Calculated properties

β-silicon nitride, carbon interstitial, net charge +2 e by DFT (r2SCAN) → average Bader charge of 2 N atoms 1.4 Å from the defect center -1.94 e, average Bader charge of 2 Si atoms 2.0 Å from the defect center 3.07 e, average Bader charge of 2 N atoms 2.3 Å from the defect center -2.24 e, average Bader charge of 2 Si atoms 2.4 Å from the defect center 3.06 e, average Bader charge of 2 N atoms 2.7 Å from the defect center -2.30 e, average Bader charge of 2 Si atoms 2.8 Å from the defect center 3.07 e